Computed values

At the DFT-LDA level, Lu2SeS in P4/mmm (remark: doubtful: it includes the strain energy of another functional's geometry) shows an alloy formation enthalpy from the Fm3̄m parent compounds LuS and LuSe of 29.21 meV/atom.